monoclinic hafnium dioxide, P substituting for Hf, off-centre P configuration, q = -1, n_def = 1 × 10^20 cm^-3, phonon–electron scattering omitted by HSE06 (partly with r2SCAN force constants) + T-matrix and Boltzmann transport (remark: the same calculation in r2SCAN missed its lab check on dopants that give free carriers; the host's anharmonic force constants fit less well than usual) → average phonon-defect relaxation rate 1/τ at 1.5 THz, mass mismatch only 0.68 ns⁻¹, average phonon-defect relaxation rate 1/τ at 2 THz, mass mismatch only 2.1 ns⁻¹, average phonon-defect relaxation rate 1/τ at 3 THz, mass mismatch only 12 ns⁻¹, average phonon-defect relaxation rate 1/τ at 4 THz, mass mismatch only 37 ns⁻¹, average phonon-defect relaxation rate 1/τ at 6 THz, mass mismatch only 51 ns⁻¹, average phonon-defect relaxation rate 1/τ at 8 THz, mass mismatch only 20 ns⁻¹
β-Ga2O3 (C2/m), Se on O's site, threefold (two octahedral Ga neighbors) O site, neutral, 1e20 defects/cm³ by HSE06 (partly with r2SCAN force constants) + T-matrix and Boltzmann transport (remark: the same calculation in r2SCAN missed its lab check) → average phonon-defect relaxation rate 1/τ at 1.5 THz, mass mismatch only 0.38 ns⁻¹, average phonon-defect relaxation rate 1/τ at 2 THz, mass mismatch only 1.7 ns⁻¹, average phonon-defect relaxation rate 1/τ at 3 THz, mass mismatch only 18 ns⁻¹, average phonon-defect relaxation rate 1/τ at 4 THz, mass mismatch only 26 ns⁻¹, average phonon-defect relaxation rate 1/τ at 6 THz, mass mismatch only 28 ns⁻¹
IGZO (R3m), Y substituting for Zn, ordered model, q = +1, n_def = 1×10²⁰ cm⁻³, without phonon-carrier scattering by PBEsol (partly with r2SCAN force constants) + T-matrix and Boltzmann transport (remark: the same calculation in r2SCAN missed its lab check on dopants that give free carriers; the real, disordered material conducts heat much less well) → average phonon-defect relaxation rate 1/τ at 0.5 THz, mass mismatch only 0.00074 ns⁻¹, average phonon-defect relaxation rate 1/τ at 1 THz, mass mismatch only 0.013 ns⁻¹, average phonon-defect relaxation rate 1/τ at 1.5 THz, mass mismatch only 0.082 ns⁻¹, average phonon-defect relaxation rate 1/τ at 2 THz, mass mismatch only 0.46 ns⁻¹, average phonon-defect relaxation rate 1/τ at 3 THz, mass mismatch only 8.5 ns⁻¹, average phonon-defect relaxation rate 1/τ at 4 THz, mass mismatch only 15 ns⁻¹
3C-SiC (F-43m), Be on C's site, charge +4, Be relaxed off the site, like an interstitial beside a vacancy, no free-carrier scattering, 1e20 defects/cm³ by HSE06 (partly with r2SCAN force constants) + T-matrix and Boltzmann transport (remark: the same calculation in r2SCAN missed its lab check on dopants that give free carriers; from a small supercell, whose images affect the defect strongly) → average phonon-defect relaxation rate 1/τ at 2 THz, mass mismatch only 0.00073 ns⁻¹, average phonon-defect relaxation rate 1/τ at 3 THz, mass mismatch only 0.0038 ns⁻¹, average phonon-defect relaxation rate 1/τ at 4 THz, mass mismatch only 0.012 ns⁻¹, average phonon-defect relaxation rate 1/τ at 6 THz, mass mismatch only 0.069 ns⁻¹, average phonon-defect relaxation rate 1/τ at 8 THz, mass mismatch only 0.30 ns⁻¹, average phonon-defect relaxation rate 1/τ at 12 THz, mass mismatch only 0.51 ns⁻¹
cubic boron monoarsenide (F-43m), Al substituting for B, N_defect = 1E+20 cm-3, zero defect charge by PBEsol (partly with r2SCAN force constants) + T-matrix and Boltzmann transport (remark: the same calculation in r2SCAN missed its lab check) → average phonon-defect relaxation rate 1/τ at 1.5 THz, mass mismatch only 0.012 ns⁻¹, average phonon-defect relaxation rate 1/τ at 2 THz, mass mismatch only 0.041 ns⁻¹, average phonon-defect relaxation rate 1/τ at 3 THz, mass mismatch only 0.27 ns⁻¹, average phonon-defect relaxation rate 1/τ at 4 THz, mass mismatch only 1.6 ns⁻¹, average phonon-defect relaxation rate 1/τ at 6 THz, mass mismatch only 2.3 ns⁻¹, average phonon-defect relaxation rate 1/τ at 8 THz, mass mismatch only 0.53 ns⁻¹
wurtzite aluminium nitride, P substituting for Al, off-centre P configuration, q = -2, n_def = 1 × 10^20 cm^-3, phonon–electron scattering omitted by PBEsol (partly with r2SCAN force constants) + T-matrix and Boltzmann transport (remark: the same calculation in r2SCAN missed its lab check on dopants that give free carriers) → average phonon-defect relaxation rate 1/τ at 2 THz, mass mismatch only 0.0030 ns⁻¹, average phonon-defect relaxation rate 1/τ at 3 THz, mass mismatch only 0.016 ns⁻¹, average phonon-defect relaxation rate 1/τ at 4 THz, mass mismatch only 0.057 ns⁻¹, average phonon-defect relaxation rate 1/τ at 6 THz, mass mismatch only 0.50 ns⁻¹, average phonon-defect relaxation rate 1/τ at 8 THz, mass mismatch only 2.2 ns⁻¹, average phonon-defect relaxation rate 1/τ at 12 THz, mass mismatch only 2.6 ns⁻¹
zinc-blende AlAs (F-43m), F on As's site, neutral, F relaxed off the site, like an interstitial beside a vacancy, 1e20 defects/cm³ by r2SCAN + T-matrix and Boltzmann transport (remark: this method missed its lab check) → average phonon-defect relaxation rate 1/τ at 0.5 THz, mass mismatch only 0.0085 ns⁻¹, average phonon-defect relaxation rate 1/τ at 1 THz, mass mismatch only 0.14 ns⁻¹, average phonon-defect relaxation rate 1/τ at 1.5 THz, mass mismatch only 0.73 ns⁻¹, average phonon-defect relaxation rate 1/τ at 2 THz, mass mismatch only 2.5 ns⁻¹, average phonon-defect relaxation rate 1/τ at 3 THz, mass mismatch only 18 ns⁻¹, average phonon-defect relaxation rate 1/τ at 4 THz, mass mismatch only 55 ns⁻¹
α-aluminium oxide, Mg substituting for Al, q = -1, defect density 1×10²⁰ cm⁻³, without phonon-carrier scattering by r2SCAN + T-matrix and Boltzmann transport (remark: this method missed its lab check on dopants that give free carriers) → average phonon-defect relaxation rate 1/τ at 2 THz, mass mismatch only 0.00069 ns⁻¹, average phonon-defect relaxation rate 1/τ at 3 THz, mass mismatch only 0.0038 ns⁻¹, average phonon-defect relaxation rate 1/τ at 4 THz, mass mismatch only 0.013 ns⁻¹, average phonon-defect relaxation rate 1/τ at 6 THz, mass mismatch only 0.098 ns⁻¹, average phonon-defect relaxation rate 1/τ at 8 THz, mass mismatch only 0.58 ns⁻¹, average phonon-defect relaxation rate 1/τ at 12 THz, mass mismatch only 1.1 ns⁻¹
zinc-blende gallium(III) phosphide (F-43m), C substituting for Ga, off-centre C configuration, q = -1, n_def = 1 × 10^20 cm^-3, phonon–electron scattering omitted by PBEsol (partly with r2SCAN force constants) + T-matrix and Boltzmann transport (remark: the same calculation in r2SCAN missed its lab check on dopants that give free carriers; from a small supercell, whose images affect the defect strongly) → average phonon-defect relaxation rate 1/τ at 0.5 THz, mass mismatch only 0.0074 ns⁻¹, average phonon-defect relaxation rate 1/τ at 1 THz, mass mismatch only 0.12 ns⁻¹, average phonon-defect relaxation rate 1/τ at 1.5 THz, mass mismatch only 0.67 ns⁻¹, average phonon-defect relaxation rate 1/τ at 2 THz, mass mismatch only 2.6 ns⁻¹, average phonon-defect relaxation rate 1/τ at 3 THz, mass mismatch only 25 ns⁻¹
ZB gallium(III) arsenide, F substituting for As, off-centre F configuration, q = +2, n_def = 1 × 10^20 cm^-3, phonon–electron scattering omitted by PBEsol (partly with r2SCAN force constants) + T-matrix and Boltzmann transport (remark: the same calculation in r2SCAN missed its lab check on dopants that give free carriers) → average phonon-defect relaxation rate 1/τ at 0.5 THz, mass mismatch only 0.0084 ns⁻¹, average phonon-defect relaxation rate 1/τ at 1 THz, mass mismatch only 0.15 ns⁻¹, average phonon-defect relaxation rate 1/τ at 1.5 THz, mass mismatch only 1.0 ns⁻¹, average phonon-defect relaxation rate 1/τ at 2 THz, mass mismatch only 5.2 ns⁻¹, average phonon-defect relaxation rate 1/τ at 3 THz, mass mismatch only 21 ns⁻¹, average phonon-defect relaxation rate 1/τ at 4 THz, mass mismatch only 5.9 ns⁻¹
wurtzite BeO (P63mc), Mg on Be's site, charge -2, no free-carrier scattering, 1e20 defects/cm³ by HSE06 (partly with r2SCAN force constants) + T-matrix and Boltzmann transport (remark: the same calculation in r2SCAN missed its lab check on dopants that give free carriers) → average phonon-defect relaxation rate 1/τ at 3 THz, mass mismatch only 0.15 ns⁻¹, average phonon-defect relaxation rate 1/τ at 4 THz, mass mismatch only 0.54 ns⁻¹, average phonon-defect relaxation rate 1/τ at 6 THz, mass mismatch only 4.0 ns⁻¹, average phonon-defect relaxation rate 1/τ at 8 THz, mass mismatch only 25 ns⁻¹, average phonon-defect relaxation rate 1/τ at 12 THz, mass mismatch only 45 ns⁻¹, average phonon-defect relaxation rate 1/τ at 16 THz, mass mismatch only 65 ns⁻¹
C (Fd-3m), Se on C's site, charge +2, no free-carrier scattering, 1e20 defects/cm³ by HSE06 (partly with r2SCAN force constants) + T-matrix and Boltzmann transport (remark: the same calculation in r2SCAN missed its lab check on dopants that give free carriers; from a small supercell, whose images affect the defect strongly) → average phonon-defect relaxation rate 1/τ at 4 THz, mass mismatch only 1.8 ns⁻¹, average phonon-defect relaxation rate 1/τ at 6 THz, mass mismatch only 16 ns⁻¹, average phonon-defect relaxation rate 1/τ at 8 THz, mass mismatch only 170 ns⁻¹, average phonon-defect relaxation rate 1/τ at 12 THz, mass mismatch only 210 ns⁻¹, average phonon-defect relaxation rate 1/τ at 16 THz, mass mismatch only 74 ns⁻¹, average phonon-defect relaxation rate 1/τ at 24 THz, mass mismatch only 75 ns⁻¹
zinc-blende indium(III) arsenide (F-43m), F substituting for As, off-centre F configuration, q = +2, n_def = 1 × 10^20 cm^-3, phonon–electron scattering omitted by PBEsol (partly with r2SCAN force constants) + T-matrix and Boltzmann transport (remark: the same calculation in r2SCAN missed its lab check on dopants that give free carriers; the host's gap nearly or wholly closes in this functional; rough, as a distortion around the defect is nearly unstable) → average phonon-defect relaxation rate 1/τ at 0.5 THz, mass mismatch only 0.017 ns⁻¹, average phonon-defect relaxation rate 1/τ at 1 THz, mass mismatch only 0.41 ns⁻¹, average phonon-defect relaxation rate 1/τ at 1.5 THz, mass mismatch only 6.1 ns⁻¹, average phonon-defect relaxation rate 1/τ at 2 THz, mass mismatch only 7.3 ns⁻¹
aluminium antimonide (F-43m), Ge substituting for Sb, q = -1, defect density 1×10²⁰ cm⁻³, without phonon-carrier scattering by HSE06 (partly with r2SCAN force constants) + T-matrix and Boltzmann transport (remark: the same calculation in r2SCAN missed its lab check on dopants that give free carriers) → average phonon-defect relaxation rate 1/τ at 0.5 THz, mass mismatch only 0.010 ns⁻¹, average phonon-defect relaxation rate 1/τ at 1 THz, mass mismatch only 0.18 ns⁻¹, average phonon-defect relaxation rate 1/τ at 1.5 THz, mass mismatch only 1.3 ns⁻¹, average phonon-defect relaxation rate 1/τ at 2 THz, mass mismatch only 6.8 ns⁻¹, average phonon-defect relaxation rate 1/τ at 3 THz, mass mismatch only 32 ns⁻¹
β-trisilicon tetranitride, Ca substituting for Si, q = -2, defect density 1×10²⁰ cm⁻³, without phonon-carrier scattering by PBEsol (partly with r2SCAN force constants) + T-matrix and Boltzmann transport (remark: the same calculation in r2SCAN missed its lab check on dopants that give free carriers; this method makes the pure crystal's conductivity far too high) → average phonon-defect relaxation rate 1/τ at 2 THz, mass mismatch only 0.030 ns⁻¹, average phonon-defect relaxation rate 1/τ at 3 THz, mass mismatch only 0.19 ns⁻¹, average phonon-defect relaxation rate 1/τ at 4 THz, mass mismatch only 0.50 ns⁻¹, average phonon-defect relaxation rate 1/τ at 6 THz, mass mismatch only 4.5 ns⁻¹, average phonon-defect relaxation rate 1/τ at 8 THz, mass mismatch only 9.9 ns⁻¹, average phonon-defect relaxation rate 1/τ at 12 THz, mass mismatch only 11 ns⁻¹
c-boron nitride, O substituting for N, q = +1, defect density 1×10²⁰ cm⁻³, without phonon-carrier scattering by PBEsol (partly with r2SCAN force constants) + T-matrix and Boltzmann transport (remark: the same calculation in r2SCAN missed its lab check on dopants that give free carriers) → average phonon-defect relaxation rate 1/τ at 3 THz, mass mismatch only 0.00059 ns⁻¹, average phonon-defect relaxation rate 1/τ at 4 THz, mass mismatch only 0.0019 ns⁻¹, average phonon-defect relaxation rate 1/τ at 6 THz, mass mismatch only 0.011 ns⁻¹, average phonon-defect relaxation rate 1/τ at 8 THz, mass mismatch only 0.037 ns⁻¹, average phonon-defect relaxation rate 1/τ at 12 THz, mass mismatch only 0.27 ns⁻¹, average phonon-defect relaxation rate 1/τ at 16 THz, mass mismatch only 1.3 ns⁻¹
zinc-blende GeSi, Cr substituting for Ge, chemically ordered model, uncharged defects at 1E20/cm³, 2 unpaired e⁻ per defect by r2SCAN + T-matrix and Boltzmann transport (remark: this method missed its lab check; leaves out scattering by the defect's spin or reorientation; the real, disordered material conducts heat much less well) → average phonon-defect relaxation rate 1/τ at 0.5 THz, mass mismatch only 0.00078 ns⁻¹, average phonon-defect relaxation rate 1/τ at 1 THz, mass mismatch only 0.013 ns⁻¹, average phonon-defect relaxation rate 1/τ at 1.5 THz, mass mismatch only 0.073 ns⁻¹, average phonon-defect relaxation rate 1/τ at 2 THz, mass mismatch only 0.29 ns⁻¹, average phonon-defect relaxation rate 1/τ at 3 THz, mass mismatch only 3.7 ns⁻¹, average phonon-defect relaxation rate 1/τ at 4 THz, mass mismatch only 10 ns⁻¹
zinc-blende InP (F-43m), Sc on In's site, neutral, 1e20 defects/cm³ by r2SCAN + T-matrix and Boltzmann transport (remark: this method missed its lab check) → average phonon-defect relaxation rate 1/τ at 0.5 THz, mass mismatch only 0.018 ns⁻¹, average phonon-defect relaxation rate 1/τ at 1 THz, mass mismatch only 0.35 ns⁻¹, average phonon-defect relaxation rate 1/τ at 1.5 THz, mass mismatch only 2.5 ns⁻¹, average phonon-defect relaxation rate 1/τ at 2 THz, mass mismatch only 14 ns⁻¹, average phonon-defect relaxation rate 1/τ at 3 THz, mass mismatch only 74 ns⁻¹
rutile stannic oxide, Au substituting for Sn, q = +1, defect density 1×10²⁰ cm⁻³, without phonon-carrier scattering by HSE06 (partly with r2SCAN force constants) + T-matrix and Boltzmann transport (remark: the same calculation in r2SCAN missed its lab check on dopants that give free carriers) → average phonon-defect relaxation rate 1/τ at 1.5 THz, mass mismatch only 0.45 ns⁻¹, average phonon-defect relaxation rate 1/τ at 2 THz, mass mismatch only 2.1 ns⁻¹, average phonon-defect relaxation rate 1/τ at 3 THz, mass mismatch only 29 ns⁻¹, average phonon-defect relaxation rate 1/τ at 4 THz, mass mismatch only 24 ns⁻¹, average phonon-defect relaxation rate 1/τ at 6 THz, mass mismatch only 17 ns⁻¹, average phonon-defect relaxation rate 1/τ at 8 THz, mass mismatch only 13 ns⁻¹
wurtzite ZnO (P63mc), B on Zn's site, charge +1, no free-carrier scattering, 1e20 defects/cm³ by r2SCAN + T-matrix and Boltzmann transport (remark: this method missed its lab check on dopants that give free carriers; the longest shear waves are probably too slow) → average phonon-defect relaxation rate 1/τ at 0.5 THz, mass mismatch only 0.0083 ns⁻¹, average phonon-defect relaxation rate 1/τ at 1 THz, mass mismatch only 0.12 ns⁻¹
diamond cubic Si (Fd-3m), Pt on Si's site, charge +1, 1 unpaired electron, no free-carrier scattering, 1e20 defects/cm³ by PBEsol (partly with r2SCAN force constants) + T-matrix and Boltzmann transport (remark: the same calculation in r2SCAN missed its lab check on dopants that give free carriers; leaves out scattering by the defect's spin or reorientation; rough, as its electronic state depends on the k-points) → average phonon-defect relaxation rate 1/τ at 1 THz, mass mismatch only 1.7 ns⁻¹, average phonon-defect relaxation rate 1/τ at 1.5 THz, mass mismatch only 19 ns⁻¹, average phonon-defect relaxation rate 1/τ at 2 THz, mass mismatch only 350 ns⁻¹, average phonon-defect relaxation rate 1/τ at 3 THz, mass mismatch only 75 ns⁻¹, average phonon-defect relaxation rate 1/τ at 4 THz, mass mismatch only 50 ns⁻¹, average phonon-defect relaxation rate 1/τ at 6 THz, mass mismatch only 60 ns⁻¹